crystal; space group; method; remark; mixing energy relative to Cu₃SbS₄ and Cu₃SbTe₄ in the I4̄2m structure [meV per atom]
Cu3 S3 Sb1 Te1; Cm; PET-OMat-S (machine-learned potential); -; 21.53
Cu3 S1 Sb1 Te3; Cm; LDA; doubtful: it includes the strain energy of another functional's geometry; 12.01